Calculated properties

According to optB88-vdW//rev-vdW-DF2, the reaction Ni(Me-amd)2* → Ni(CH3NC(CH3)NCH2)(Me-amd)* + H* on Al/Ni-terminated NiAl(110) precovered with 5.5 C2H5 per nm² (1.64 nm² cell, Me-amd: N,N'-dimethylacetamidinate) (remark: the same calculation in rev-vdW-DF2 missed its lab check on clean surfaces' barriers; the barrier may be far too high, as the path may not begin at the reactant's lowest pose; counts from the reactant's rearranged layer; the top may be too high, as its layer is in a higher form than the reactant's; the search may have missed a lower arrangement of the layer; getting through the layer probably has a higher barrier) has a transition-state energy relative to the gas-phase reactant of 0.90 eV.

At the r2SCAN+rVV10//rev-vdW-DF2 level, N(CH<sub>3</sub>)<sub>2</sub> elimination from Mo((CH<sub>3</sub>)<sub>3</sub>CN)2(N(CH<sub>3</sub>)<sub>2</sub>)2* to Mo((CH<sub>3</sub>)<sub>3</sub>CN)2(N(CH<sub>3</sub>)<sub>2</sub>)* + N(CH<sub>3</sub>)<sub>2</sub>* on Mo(110) with a CO precoverage of 4.6 per nm² (periodic surface cell of 1.75 square nanometres) (remark: the same calculation in rev-vdW-DF2 missed its lab check on clean surfaces' barriers; any barrier to entering the layer is left out) shows a transition-state energy relative to the gas-phase reactant of -4.37 eV.

At the optB88-vdW//rev-vdW-DF2 level, the reaction Ru(hfac)2(CO)2* → Ru(CF3C(O)CC(CF3)O)(hfac)(CO)2* + H* on Ru(0001) precovered with 5.0 O per nm² (1.59 nm² cell, hfac: hexafluoroacetylacetonate) (remark: the same calculation in rev-vdW-DF2 missed its lab check on clean surfaces' barriers; the barrier may be too high, as the path starts above the reactants' lowest state; any barrier to entering the layer is left out) shows a transition-state energy relative to the gas-phase reactant of -0.93 eV.

According to rev-vdW-DF2, the reaction Ir(cod)(Cp)* → Ir(Cp)* + cod* on Ir(111) precovered with 7.4 O per nm² (1.61 nm² cell, cod: 1,5-cyclooctadiene) (remark: this method missed its lab check on clean surfaces' barriers; any barrier to entering the layer is left out; DFT didn't follow the whole path) has a transition-state energy relative to the gas-phase reactant of -0.04 eV.

According to optB88-vdW//rev-vdW-DF2, the surface step SiCl<sub>3</sub>N(C(CH<sub>3</sub>)(NCH<sub>3</sub>))(CH<sub>3</sub>)* → Me-amd* + SiCl<sub>3</sub>* on the Ni/Si-terminated NiSi(010) surface (axes b < a < c) (Me-amd: N,N'-dimethylacetamidinate) (remark: the same calculation in rev-vdW-DF2 missed its lab check; the saddle is mainly another motion than the bond's breaking) has a transition-state energy relative to the gas-phase reactant of -0.57 eV.

According to r2SCAN+rVV10//rev-vdW-DF2, Nb(CH<sub>3</sub>)<sub>3</sub>Cl<sub>2</sub>(ads) → Nb(CH<sub>3</sub>)<sub>2</sub>Cl<sub>2</sub>(ads) + CH<sub>3</sub>(ads) on NbSi<sub>2</sub>(10-12) (Si termination, Cl precoverage 7.8 nm⁻²) (periodic surface cell of 1.53 square nanometres) (remark: the same calculation in rev-vdW-DF2 missed its lab check on clean surfaces' barriers; the layer has a lower arrangement that the search missed; the surface itself rearranges; any barrier to entering the layer is left out; DFT didn't follow the whole path) has a transition-state energy relative to the gas-phase reactant of 0.11 eV.

At the rev-vdW-DF2 level, the reaction Cu(P(CH3)3)(acac)* → Cu(acac)* + P(CH3)3* on Al-terminated θ-CuAl2(001) precovered with 1.6 acac per nm² (1.83 nm² cell, acac: acetylacetonate) (remark: this method missed its lab check on clean surfaces' barriers; the saddle has no imaginary mode on a rigid slab; the surface itself rearranges; any barrier to entering the layer is left out) shows a transition-state energy relative to the gas-phase reactant of -2.97 eV.

According to r2SCAN+rVV10//rev-vdW-DF2, the reaction Si2H6* → SiH3SiH2* + H* on Si-terminated PtSi(011) (axes b < a < c) precovered with 4.4 PF3 per nm² (periodic surface cell of 1.58 square nanometres) (remark: the same calculation in rev-vdW-DF2 missed its lab check on clean surfaces' barriers; the layer has a lower arrangement that the search missed; the barrier may be too high, as the path starts above the reactants' lowest state; counts from the reactant's rearranged layer; the top may be too high, as its layer is in a higher form than the reactant's; the search may have missed a lower arrangement of the layer) has a transition-state energy relative to the gas-phase reactant of 0.96 eV and an E<sub>TS</sub>(covered) − E<sub>TS</sub>(clean), both relative to the gas phase of 1.14 eV.

At the r2SCAN+rVV10//rev-vdW-DF2 level, the reaction Rh(cod)(Cp)* → Rh(cyclo[CH2CH2CHCHCH2CHCHCH])(Cp)* + H* on Rh(211) precovered with 7.3 CO per nm² (1.78 nm² cell, cod: 1,5-cyclooctadiene) (remark: the same calculation in rev-vdW-DF2 missed its lab check on clean surfaces' barriers; the barrier may be far too high, as the path may not begin at the reactant's lowest pose; the slab's lower magnetic state isn't used) shows a transition-state energy relative to the gas-phase reactant of -1.82 eV and an E<sub>TS</sub>(covered) − E<sub>TS</sub>(clean), both relative to the gas phase of 1.50 eV.

According to RPBE//rev-vdW-DF2, the reaction TiBr4* → TiBr3* + Br* on Al-terminated γ-TiAl(110) precovered with 6.6 C2H5 per nm² (periodic surface cell of 1.37 square nanometres) (remark: the barrier may be too high, as the path starts above the reactants' lowest state; the surface itself rearranges; may include the slab's own magnetism; the layer rearranges into a higher form than its reference, and a lower one may exist; may include a further rebuilding of the surface) has a transition-state energy relative to the gas-phase reactant of 3.21 eV.

According to optB88-vdW//rev-vdW-DF2, the reaction SiH<sub>2</sub>I<sub>2</sub>* → SiH<sub>2</sub>I* + I* on Si-terminated Mo<sub>3</sub>Si(110) precovered with 5.9 I per nm² (periodic surface cell of 1.35 square nanometres) (remark: the same calculation in rev-vdW-DF2 missed its lab check on clean surfaces' barriers; any barrier to entering the layer is left out; only an estimate, as no saddle converged) has a transition-state energy relative to the gas-phase reactant of 1.26 eV.

At the RPBE//rev-vdW-DF2 level, cleavage of MoO<sub>2</sub>Cl<sub>2</sub>* into MoOCl<sub>2</sub>* + O* on a tetragonal MoSi<sub>2</sub>(112) slab terminated by Si and pre-covered by 4.0 N(CH<sub>3</sub>)<sub>2</sub> per nm² (periodic surface cell of 1.24 square nanometres) (remark: the surface itself rearranges; any barrier to entering the layer is left out) shows a transition-state energy relative to the gas-phase reactant of 0.18 eV.

At the RPBE//rev-vdW-DF2 level, the reaction SiH3Cl* → SiH2Cl* + H* on Si-terminated tetragonal WSi2(112) precovered with 8.0 Cl per nm² (1.24 nm² cell) (remark: the layer has a lower arrangement that the search missed; the surface itself rearranges; the layer rearranges into a higher form than its reference, and a lower one may exist; may include a further rebuilding of the surface) shows a transition-state energy relative to the gas-phase reactant of 2.42 eV.

According to RPBE//rev-vdW-DF2, the elementary step TiBr<sub>4</sub>* → TiBr<sub>3</sub>* + Br* on Al<sub>3</sub>Ti(110) (Al termination) with CH<sub>3</sub>CH(CH<sub>2</sub>)CH<sub>3</sub> pre-adsorbed at 3.6 per nm² (periodic surface cell of 1.4 square nanometres) (remark: the layer rearranges into a higher form than its reference, and a lower one may exist) has a transition-state energy relative to the gas-phase reactant of 3.43 eV.

According to optB88-vdW//rev-vdW-DF2, the fragmentation of adsorbed Si<sub>2</sub>Cl<sub>6</sub> into adsorbed SiCl<sub>2</sub>SiCl<sub>3</sub> and one chlorine adatom on the Si-terminated (111) face of C54 TiSi<sub>2</sub> precovered with bromine at an areal density of 8.8 atoms/nm² (periodic surface cell of 1.36 square nanometres) (remark: the same calculation in rev-vdW-DF2 missed its lab check on clean surfaces' barriers; the layer has a lower arrangement that the search missed; the barrier may be too high, as the path starts above the reactants' lowest state; the surface itself rearranges; counts from the reactant's rearranged layer; the top may be too high, as its layer is in a higher form than the reactant's; the search may have missed a lower arrangement of the layer; may include a further rebuilding of the surface; the layer is metastable; the barrier may be too low, as DFT didn't follow the whole path) has a transition-state energy relative to the gas-phase reactant of 2.54 eV.

According to optB88-vdW//rev-vdW-DF2, the reaction SiHCl3* → SiHCl2* + Cl* on Si-terminated MnP-type RhSi(011) (axes b < a < c) precovered with 3.8 CH2CHCH2 per nm² (1.58 nm² cell) (remark: the same calculation in rev-vdW-DF2 missed its lab check on clean surfaces' barriers; the layer has a lower arrangement that the search missed; the layer rearranges into a higher form than its reference, and a lower one may exist; any barrier to entering the layer is left out; the saddle is mainly another motion than the bond's breaking; further bonds break past the saddle) has a transition-state energy relative to the gas-phase reactant of -0.24 eV.

At the rev-vdW-DF2 level, the reaction H2* → 2 H* on Si-terminated TaSi2(10-12) precovered with 15.7 H per nm² (periodic surface cell of 1.53 square nanometres) (remark: this method missed its lab check on clean surfaces' barriers; the layer has a lower arrangement that the search missed; the surface itself rearranges; counts from the reactant's rearranged layer; the search may have missed a lower arrangement of the layer; DFT didn't follow the whole path) shows a transition-state energy relative to the gas-phase reactant of 0.96 eV.

At the RPBE//rev-vdW-DF2 level, the reaction IrCl3* → IrCl2* + Cl* on Si-terminated IrSi(011) (axes b < a < c) precovered with 3.8 N(CH3)2 per nm² (1.57 nm² cell) (remark: the saddle has no imaginary mode on a rigid slab; the layer rearranges into a higher form than its reference, and a lower one may exist; an earlier saddle may be higher) shows a transition-state energy relative to the gas-phase reactant of -1.89 eV.

According to r2SCAN+rVV10//rev-vdW-DF2, the reaction AlH(CH3)2* → Al(CH3)2* + H* on Al-terminated Al3Ta(110) precovered with 8.6 CH3 per nm² (1.4 nm² cell) (remark: the same calculation in rev-vdW-DF2 missed its lab check on clean surfaces' barriers; the layer has a lower arrangement that the search missed; the layer rearranges into a higher form than its reference, and a lower one may exist) has a transition-state energy relative to the gas-phase reactant of 0.73 eV.

According to optB88-vdW//rev-vdW-DF2, the elementary step Ni(CH<sub>2</sub>CHCH<sub>2</sub>)<sub>2</sub>(ads) → Ni(CH<sub>2</sub>CHCH<sub>2</sub>)(CH<sub>2</sub>CHCH)(ads) + H(ads) on N(CH<sub>3</sub>)<sub>2</sub>-precovered (2.9 nm⁻²) δ-Ni<sub>2</sub>Si(100) with Ni termination, indexed in the b < a < c setting (periodic surface cell of 1.05 square nanometres) (remark: the same calculation in rev-vdW-DF2 missed its lab check on clean surfaces' barriers; the layer rearranges into a higher form than its reference, and a lower one may exist) has a transition-state energy relative to the gas-phase reactant of -0.47 eV.

At the RPBE//rev-vdW-DF2 level, the reaction RuCl4* → RuCl3* + Cl* on Ru/Si-terminated CsCl-type RuSi(110) precovered with 4.1 I per nm² (0.97 nm² cell) (remark: the saddle has no imaginary mode on a rigid slab; the layer rearranges into a higher form than its reference, and a lower one may exist) shows a transition-state energy relative to the gas-phase reactant of 0.15 eV and an E<sub>TS</sub>(covered) − E<sub>TS</sub>(clean), both relative to the gas phase of 2.16 eV.